Simulation summary

crystal  symmetry  theory  remark  magnetization M [Bohr magnetons per atom]  experimental value
monazite-type neodymium(III) arsenate  -  r²SCAN  4f moments left out  0.00  -
palladium (Pd)  -  r²SCAN  -  0.42  -
nickel (Ni)  -  PBEsol  -  0.63  saturation moment per atom = 0.605 μB (0 K, absolute saturation)
AgSc$_{4}$Zn$_{3}$  R-3m  r²SCAN  -  0.00  -
cesium tetratellurite (Cs$_{2}$Te$_{4}$O$_{9}$)  I-42d  HSE06  -  0.00  -
Ba$_{8}$HfO$_{72}$Te$_{7}$W$_{16}$  Cm  r²SCAN  -  0.00  -
Al$_{2}$GaN$_{3}$  Cm  r²SCAN  -  0.00  -
ordered Hf$_{0.125}$Zr$_{0.875}$O$_{2}$  P1  r²SCAN  -  0.00  -
Ta3P  P42/n  r²SCAN  -  0.00  -
ZrSi2  Cmcm  r²SCAN  -  0.00  -
Gd5Y3O12  C2/c  r²SCAN  the magnetic order is undecided  0.00  -
Ba2MoO4  I4/mmm  r²SCAN  -  0.00  -
Ba5Sn3  I4/mcm  r²SCAN  -  0.00  -
Ge$_{2}$O$_{5}$Zn  Cmcm  HSE06  -  0.00  -
C40 niobium disilicide  P6$_{2}$22  OFR2  -  0.00  -
Ag$_{16}$Ge$_{8}$Hg$_{7}$RhS$_{32}$  P1  r²SCAN  -  0.00  -
β′-lithium zirconium phosphate  -  r2SCAN+rVV10  -  0.00  -
O$_{13}$Sc$_{2}$Te$_{5}$  P-1  HSE06+D3  -  0.00  -
Fe$_{5}$O$_{12}$Si$_{3}$  Cc  r²SCAN  -  0.00  -
Ga(CH$_{2}$N$_{2}$)(CH$_{4}$N$_{2}$)(CH$_{5}$PO$_{3}$N$_{2}$)$_{2}$(PO$_{3}$)(OH)$_{2}$·H$_{2}$O  P1  HSE06+D3  -  0.00  -
NbV2C2  R-3m  r²SCAN  -  0.00  -
BaCuF4  I4/mcm  r²SCAN  -  0.00  -
FeGa$_{2}$Mn  P4/mmm  r²SCAN  -  0.00  -
TmMg$_2$Sn  P4/mmm, no. 123  r2SCAN+rVV10  4f moments left out  0.00  -